Calculated properties

La2CoSn (R3m, no. 160), +0.8% biaxial strain in the (11-20) plane | GGA-PBEsol | electronic DOS in a window of about ±0.2 eV centered on the Fermi energy 0.910 states/eV per atom | average Fermi velocity 2.423 10⁵ m/s | strain energy per atom 0.650 meV/atom | half-trace of the in-plane stress tensor (compression negative) 0.534 GPa
Ca5Mg (P-62m, no. 189) | HISS+SOC (remark: doubtful: the average over energy may be far from the value at the Fermi level itself, and can even change the other way) | electronic DOS in a window of about ±0.2 eV centered on the Fermi energy 0.663 states/eV per atom
Zn8PdPt (P4/m, no. 83) | DFT-LDA | electronic DOS in a window of about ±0.2 eV centered on the Fermi energy 0.207 states/eV per atom
ZrAuGe2 (P4/mmm, no. 123) | r2SCAN meta-GGA | electronic DOS in a window of about ±0.2 eV centered on the Fermi energy 0.372 states/eV per atom | orientationally averaged unscreened plasma frequency 6.189 eV | ħω_p,ab 6.273 eV | free-carrier plasma energy in the c direction 6.018 eV | orientationally averaged ρλ figure of merit 11.92 10⁻¹⁶ Ω m² | resistivity–mean free path product in the basal plane 11.76 10⁻¹⁶ Ω m²
ordered Hf0.25Zr0.75B (Cm, no. 8) | optB88-vdW | electronic DOS in a window of about ±0.2 eV centered on the Fermi energy 0.703 states/eV per atom
Ti6O (P-31m, no. 162), -2% uniaxial strain along [11-20] | HSE06 hybrid DFT | electronic DOS in a window of about ±0.2 eV centered on the Fermi energy 0.463 states/eV per atom | strain energy per atom 3.737 meV/atom | uniaxial stress (+ tensile, − compressive) -4.067 GPa
AgErS2 (R-3m, no. 166) | WC | electronic DOS in a window of about ±0.2 eV centered on the Fermi energy 3.954 states/eV per atom | average Fermi velocity 0.327 10⁵ m/s | spin polarization near the Fermi level -95.17 % | largest atomic spin magnetic moment 2.619 μ_B
iridium monoboride (IrB) (I41md, no. 109) | HSE06 hybrid DFT | electronic DOS in a window of about ±0.2 eV centered on the Fermi energy 0.238 states/eV per atom | average Fermi velocity 4.439 10⁵ m/s
MoNb (Fd-3m, no. 227), on the lattice of TaNb | r2SCAN meta-GGA | electronic DOS in a window of about ±0.2 eV centered on the Fermi energy 0.771 states/eV per atom
Al2AgCu5 (P4/mmm, no. 123) | LDA (VWN) | electronic DOS in a window of about ±0.2 eV centered on the Fermi energy 0.302 states/eV per atom
MoPt2Ag (P4/mmm, no. 123) | HSE06 hybrid DFT | electronic DOS in a window of about ±0.2 eV centered on the Fermi energy 0.389 states/eV per atom | average Fermi velocity 6.651 10⁵ m/s | G_Hill 91.60 GPa | Hill Young's modulus E_H 238.8 GPa | stiffness matrix element C11 379.6 GPa | stiffness matrix element C12 94.76 GPa
YScGe2 (Amm2) | HSE06 hybrid DFT | electronic DOS in a window of about ±0.2 eV centered on the Fermi energy 0.398 states/eV per atom | average Fermi velocity 5.792 10⁵ m/s | G_Hill 61.51 GPa | Hill Young's modulus E_H 150.5 GPa | Poisson's ratio ν_H in the Hill approximation 0.223 | polycrystalline longitudinal elastic wave velocity v_l 5.580 km/s
BaCuZnIn (R3m, no. 160) | HSE06 hybrid DFT | electronic DOS in a window of about ±0.2 eV centered on the Fermi energy 0.617 states/eV per atom | average Fermi velocity 4.669 10⁵ m/s
LaC8 (P6/mmm, no. 191) | r2SCAN+rVV10 | electronic DOS in a window of about ±0.2 eV centered on the Fermi energy 0.176 states/eV per atom
BaSr4Ca (P4/mmm, no. 123) | HSEsol | electronic DOS in a window of about ±0.2 eV centered on the Fermi energy 0.907 states/eV per atom
TaZrSi4 (Cm, no. 8) | WC | electronic DOS in a window of about ±0.2 eV centered on the Fermi energy 0.471 states/eV per atom
CuIn4 (Pm-3m, no. 221) | LAK (remark: doubtful) | electronic DOS in a window of about ±0.2 eV centered on the Fermi energy 0.378 states/eV per atom
V2Se (P4/nmm, no. 129) | r2SCAN+rVV10 | electronic DOS in a window of about ±0.2 eV centered on the Fermi energy 0.781 states/eV per atom
CoAuBi3 (P21/m, no. 11), +1% biaxial strain in the (001) plane | TM | electronic DOS in a window of about ±0.2 eV centered on the Fermi energy 0.600 states/eV per atom
HfTa3CN3 (Pm-3m, no. 221) | BEEF-vdW | electronic DOS in a window of about ±0.2 eV centered on the Fermi energy 0.411 states/eV per atom
1T-vanadium diselenide, -0.8% biaxial strain in the (0001) plane | rVV10 | electronic DOS in a window of about ±0.2 eV centered on the Fermi energy 0.537 states/eV per atom | average Fermi velocity 3.102 10⁵ m/s | spin polarization near the Fermi level -0.91 % | largest atomic spin magnetic moment 0.747 μ_B | strain energy per atom 0.967 meV/atom | half-trace of the in-plane stress tensor (compression negative) -0.824 GPa
Sc4PSe3 (Pm-3m, no. 221), -2% biaxial strain in the (111) plane | HSE06 hybrid DFT (remark: doubtful) | electronic DOS in a window of about ±0.2 eV centered on the Fermi energy 0.445 states/eV per atom
MgIrZn2 (P4/mmm, no. 123) | r2SCAN meta-GGA | electronic DOS in a window of about ±0.2 eV centered on the Fermi energy 0.383 states/eV per atom | average Fermi velocity 7.064 10⁵ m/s | orientationally averaged unscreened plasma frequency 7.029 eV | ħω_p,ab 7.027 eV | free-carrier plasma energy in the c direction 7.035 eV | orientationally averaged ρλ figure of merit 8.536 10⁻¹⁶ Ω m²
ZrPtGe (P-6m2, no. 187) | LDA+SOC | electronic DOS in a window of about ±0.2 eV centered on the Fermi energy 0.418 states/eV per atom | average Fermi velocity 4.965 10⁵ m/s